First-principles data

* diamond(111), with one H on each top C atom, band of the antisymmetric deformation of CH3 bonded to N (mixed with the umbrella of CH3 bonded to N; 12 modes per cell) at the reacting site after the step C-H* + Hf(NMe2)4 → C-Hf(NMe2)3* + HNMe2, 0.9 nm² cell: PBEsol (remark: not checked against measurements; the product may have lower forms) infrared intensity per cell for polarization perpendicular to the surface 17 km/mol
* Si diffusion along the Σ17 (530)[001] symmetric tilt grain boundary in bcc Mo: RPBE (remark: the same calculation in r2SCAN missed its lab check) excess energy of Si on a substitutional site over the most favorable Si configuration there 0.00 eV, energy of substitutional Si paired with an Mo-site vacancy, relative to the lowest-energy Si state there 0.95 eV, relative energy of the Si interstitial or interstitialcy, referenced to the most stable Si state there 0.18 eV
* zinc-blende GaP, Hg atom occupying a Ga lattice site (Hg_Ga), charge-state-specific ground-state geometry: HSE06 (remark: not checked against measurements) defect level E(0/-1) − Ev, hydrostatic strain with ΔV/V₀ = -1.5% 0.137 eV, defect level E(0/-1) − Ev, hydrostatic strain with ΔV/V₀ = +1.5% 0.140 eV, (0/-1) transition level above the valence band maximum under -2% biaxial (001) in-plane strain, for the lowest-energy orientation 0.122 eV, (0/-1) transition level above the valence band maximum under +2% biaxial (001) in-plane strain, for the lowest-energy orientation 0.084 eV, ε(0/-1) − E_VBM for the lowest-energy orientation under [110] uniaxial stress at -1% strain 0.122 eV, ε(0/-1) − E_VBM for the lowest-energy orientation under [110] uniaxial stress at +1% strain 0.127 eV
* clean Si0.75Ge0.25(001)(2×1), band of the Si-P stretch of PH2 bonded to Si (mixed with the motion of the slab's own bonds; one mode per cell) at the reacting site after the step PH3(g) → PH2* + H* (at the two atoms of one dimer (bare Si and bare Si)), A_cell = 2.4 nm²: rev-vdW-DF2 (remark: not checked against measurements; the product may have lower forms) infrared intensity per cell for polarization perpendicular to the surface 2.1 km/mol
* bixbyite In2O3 (Ia-3), As on O's site: r²SCAN with HSE06 band edges (remark: an unsure finite-size correction; the carriers may be the host's own; a charge may not be stable; the host's gap may be too narrow; this method missed its lab check) E(+7/+5) - E_VBM 0.38 eV, E_CBM - E(+7/+5) 2.22 eV
* MgZnO2 in space group Pmc2₁ doped to 1.3×10²¹ cm⁻³ with Ce on the Mg sublattice (6.25% of sites), periodically doped ordered alloy, neutral impurities, r2SCAN cell parameters from before doping, excluding SOC: LAK on r²SCAN geometries (remark: not checked against measurements; one dopant per cell can't show mixed charge states) number of delocalised electrons contributed per dopant 1
* the reaction Ni(CH2CHCH2)(Cp)* → Ni(Cp)* + CH2CHCH2* on Si-terminated NiSi2(111) precovered with 5.2 H per nm², 1.15 nm² cell: r²SCAN+rVV10//rev-vdW-DF2 (remark: the same calculation in rev-vdW-DF2 missed its lab check on clean surfaces' barriers; the layer rearranges into a higher form than its reference, and a lower one may exist; DFT didn't follow the whole path) barrier height from the adsorbed reactant to the transition state 0.71 eV, Ea,app (from the gas-phase reactant) -1.06 eV, coverage-induced shift of the transition-state energy from its clean-surface value, both relative to the gas phase 0.45 eV
* In-Ga-O in the amorphous phase (In:Ga at. ratio 1:5), 18 O atoms (those within 4 Å of the defect) at an O vacancy holding one H (charge -1; as H on metal; the missing O was bonded to 4 Ga; nearest metals Ga at 1.4 Å, Ga at 1.8 Å, Ga at 2.3 Å, Ga at 2.5 Å and Ga at 3.3 Å): r²SCAN (remark: not checked against measurements; a learned potential made the glass; it may ionize in a larger cell; metals trap two of the electrons, and in HSE06 such forms are almost never as stable as charge +1; without the cell's charged background, about 0.2 eV higher per unit of positive charge) initial-state contribution to the mean oxygen 1s binding-energy shift from the same atoms in the absence of the defect -0.18 eV
* In–As oxidation by H2O2(aq) in InAs modeled as the In(OH)2(H2O)-AsH2 cluster, additional explicit waters: none, etchant: 1 mol/L, oxidation mechanism: stepwise: ωB97M-V/C-PCM//B3LYP-D4 (remark: this method missed its lab check; B3LYP-D4 and ωB97M-V disagree, so the saddle may be misplaced; probably too high, as this functional overestimates saddles with a long O-O bond; the metal has fewer neighbors than in many solids, so may react far more easily than its film; the metal may hold too few waters; ωB97M-V's barriers on metals are below measured ones) activation free energy at 25 °C (largest rise from the reactants or any earlier minimum) 134.4 kJ/mol, log10 of the Eyring rate constant per bond (s⁻¹) at 25 °C and 1 M etchant -10.8
* clean monoclinic HfO2(-111) surface, F atom (in F4W; bonded to W; F-W 1.85 Å) of the adsorbed product of the step WF5* → WF4* + F* (earlier: WF6 dissociates at its bond to F), adsorbed at an areal density of 0.76/nm²: HSE06 ΔSCF on r²SCAN+rVV10 geometries (remark: not checked against measurements; the product may have lower forms; less sure, as electrons probably drifted into a level that the hole pulls down) F 1s XPS chemical shift referenced to the F atom bonded to W in the free WF6 molecule -2.78 eV
* dehydrated amorphous SiO2 with strained, exposed Si sites and 1.4 free OH/nm², Sn atom (bonded to 4 N, and to O of the surface) of intact adsorbed Sn(NMe2)4, adsorbed at an areal density of 0.69/nm²: r²SCAN ΔSCF on r²SCAN+rVV10 geometries (remark: not checked against measurements; one small patch, and a learned potential made the glass; the surface is metastable, as it has a lower form) Sn 3d5/2 binding energy shift with respect to the Sn atom bonded to 4 N in Sn(NMe2)4 vapour 1.37 eV, initial-state part of the Sn 3d5/2 shift (relative to Sn bonded to 4 N in gaseous Sn(NMe2)4) 2.06 eV, final-state (screening) part of the Sn 3d5/2 shift (relative to Sn bonded to 4 N in gaseous Sn(NMe2)4) -0.69 eV
* In-Ga-O in the amorphous phase (In:Ga at. ratio 3:1), O atom (bonded to 3 In; to 2 In and 1 Ga without the defect; 3.06 Å from the defect) at interstitial H (charge +1; as a hydroxyl; nearest metals In at 2.4 Å, In at 2.6 Å, Ga at 2.8 Å, In at 2.8 Å and In at 3.0 Å): r²SCAN (remark: such values missed their lab check; a learned potential made the glass; includes a lasting rearrangement of the glass) C_Q(¹⁷O) 4.83 MHz, asymmetry ηQ of the quadrupole coupling tensor 0.57